First-principles data

With r2SCAN+U, we obtain for BiFeO₄ in No. 109 a largest altermagnetic splitting of 0.49 eV, a mean altermagnetic splitting of 0.090 eV and a lead of the best altermagnetic order over the best other of 38.9 meV per magnetic atom.